First-principles data

With DFT-r2SCAN, we obtain for the O atom occupying a grain-boundary interstice in hcp Ru, asymmetric 77° boundary, (9 -5 -4 -3)/(-3 8 -5 -7) (site no. 3 of 116 in order of increasing energy from a machine-learning potential, 1.09 solutes per nm²) a shortest O–Ru interatomic distance of 2.04 Å, a Bader charge qB of the O impurity of -0.99 e and a Voronoi cell volume of the O solute of 13.2 Å³.